First-principles data

The (001) surface of rock-salt CrN (space group Fm-3m) (6.1 Å film) was studied in HSE03 (remark: not the ground state), where its total magnetic moment per atom equals 1.5 μB per atom.
Within HSEsol, Ni7GaAs2 (space group I4/mmm) is found to have a D(E) averaged from about 0.4 eV below to about 0.4 eV above EF of 0.268 states/eV per atom.
the (110) Pt₄Sr₃Ge₂ surface (space group No. 12) (t_film = 7.9 Å) was studied in r2SCAN+D3(BJ), where its specific surface energy equals 1.2 J/m^2.
Within r2SCAN, Nb3Si5C8 (space group P3m1) is found to have a D(E) averaged from about 0.4 eV below to about 0.4 eV above EF of 0.326 states/eV per atom.
Li₂GeZrSe₄ (space group No. 10) was studied in BEEF-vdW (remark: doubtful: it includes the strain energy of another functional's geometry), where its enthalpy of formation equals -1.0 eV/atom.
the (11-20) Zr₃HfSb₂P₂ surface (space group No. 156) (t_film = 5.7 Å) was studied in PBEsol, where its work function equals 4.1 eV.
The (100) surface of TiAl6 (space group C2/m) (14.2 Å film) was studied in WC, where its calculated band gap equals 0.0 eV.
the (100) ZnCu₂Au surface (space group No. 119) (t_film = 3.8 Å) was studied in PBEsol, where its D(E) averaged from about 0.2 eV below to about 0.2 eV above EF equals 0.353 states/eV per atom.
Within r2SCAN, substitutional copper on the silver site (site 1 of 3) in Ag₅Pt₃ (space group No. 166) (1 in every 20 substituted) is found to have a ΔE_sub of 0.0 eV.
Pb substituting for In (site 1 of 3) in In3Ga3P2Sb4 (space group Cm) (1 in 9) was studied in HSE12, where its D(E) averaged from about 0.4 eV below to about 0.4 eV above EF equals 0.103 states/eV per atom.
the (11-20) Al₂Ga₂BAs₅ surface (space group No. 160) (t_film = 3.9 Å) was studied in HSE06, where its calculated band gap equals 2.3 eV.
the (11-20) ZnBeMgTe₃ surface (space group No. 156) (t_film = 6.4 Å) was studied in HISS+SOC (remark: doubtful: it includes the strain energy of another functional's geometry), where its specific surface energy equals 0.3 J/m^2.
A neutral silicon self-interstitial in NiRuTa₂Si₂ (space group No. 160) (relative to the pure elements, supercell of 24 atoms) was studied in HSE06 (remark: doubtful: it includes the strain energy of another functional's geometry), where its E_f equals 1.8 eV.
Within r2SCAN, AlGaCu₂Sc₄ (space group No. 166) is found to have a lattice parameter along the a axis of 4.675 Å and a lattice parameter c of 23.06 Å.
Co₈Rh (space group No. 139) was studied in SevenNet-0 (machine-learned potential), where its lowest zone-centre optic mode frequency (negative when imaginary) equals 124.5 cm⁻¹.
Within PBEsol, the (11-20) CuCoRu₂ surface (space group No. 187) (t_film = 3.9 Å) is found to have a total magnetic moment per atom of 0.7 μB per atom.